Simulation summary

Calculations on kesterite Cu<sub>2</sub>ZnSnSe<sub>4</sub> (I-4, tetragonal) (+3% biaxial strain in (100), no Poisson relaxation) with DFT-PBEsol yield a ⟨d<sub>NN</sub>⟩ of 2.472 Å, a d<sub>min</sub>(Sn–first shell) of 2.629 Å and a largest Sn–ligand distance in the first coordination shell of 2.629 Å.